Simulation summary

| Compound | Space group | System | Method | Remark | Result |
|---|---|---|---|---|---|
| orthorhombic CrIn2TeO8 | #65 | N_O defect (next to 1 Cr), 1/16 substitution | SCAN+rVV10 | - | computed widest gap near the Fermi level 0.540 eV; computed gap between filled and empty levels 0.540 eV |
| monoclinic Pd2AsTe | #14 | (010) facet, film thickness 12.9 Å | DFT (PBEsol) | - | surface energy 0.84 J/m2 |
| orthorhombic CuNiLaCa | #38 | - | DFT-LDA | - | density of states within about 0.2 eV of the Fermi level 0.763 states/eV per atom; mean Fermi velocity 3.475 10⁵ m/s |
| rhombohedral Mo3NbTi2N6 | #146 | As_N defect (site 1 of 2), 1/24 substitution | DFT (PBEsol) | - | substitution energy 4.81 eV |
| scheelite-type VYO4 | #88 | H_O defect, dopant: H, 6.25% | GW (G0W0@r²SCAN) | - | computed gap between filled and empty levels 2.268 eV |
| monoclinic Sn3Ag2Se8 | #12 | In_Sn defect (site 2 of 2), 1/6 substitution | r2SCAN meta-GGA | - | substitution energy 0.03 eV |
| monoclinic BiCa2F | #14 | (110) facet, film thickness 10.6 Å | HSE06 hybrid DFT | - | mean distance to the nearest neighbour 2.491 Å; distance between the film's outermost nuclei 9.067 Å; shortest distance between two atoms 2.216 Å |
| ScBiSb2Se6 | Cm | - | rVV10 | - | volume 28.0 Å³/atom |
| monoclinic GaInBa2O5 | #8 | - | HSE06 hybrid DFT | - | energy of formation -2.20 eV/atom |
| monoclinic Ga8As7Sb | #6 | neutral V_Ga defect (site 2 of 8), 32-atom simulation cell, with respect to the elemental phases | r²SCAN+D3(BJ) | doubtful: it includes the strain energy of another functional's geometry | defect formation energy 3.33 eV |
| monoclinic W2VMoSe8 | #3 | - | r²SCAN+rVV10 | - | mean distance from W to its 6 nearest neighbours 2.544 Å |
| triclinic Cu4P4As7N | #1 | - | PET-MAD-S 1.6 (machine-learned potential) | - | shear modulus (Hill average) 34.86 GPa; Young's modulus (Hill average) 91.35 GPa; highest zone-centre vibration of the computed cell 661.4 cm⁻¹; energy of mixing from CuPN2 and CuPAs2 in the I-42d structure 98.00 meV/atom; Poisson's ratio (Hill average) 0.310; longitudinal speed of sound in a polycrystal 4.954 km/s |
| rhombohedral AuBa2O2I | #166 | (11-20) facet, film thickness 4.3 Å | sX-LDA | - | computed smallest direct gap 3.335 eV |
| rhombohedral Ru2Mo4NbTi | #166 | (11-20) facet, film thickness 11.0 Å | r2SCAN meta-GGA | - | density of states within about 0.2 eV of the Fermi level 0.980 states/eV per atom |
| rhombohedral AlTa2C | #160 | - | DFT (PBEsol) | - | volume 14.1 Å³/atom |
| SrCu2O2 | I41/amd | Rh substituting for Cu, 1 in 12 | MACE-MPA-0 (machine-learned potential) | - | substitution energy 1.05 eV |